Computed values

- CeIn3Cl6 (P2_1/c): r2SCAN+U first-neighbor distance r(Ce–Cl) 2.76 Å, first-neighbor distance r(In–Cl) 2.99 Å
- PbSn3Br8 (R-3m): r2SCAN+SOC E_g (r2SCAN+SOC) 2.11 eV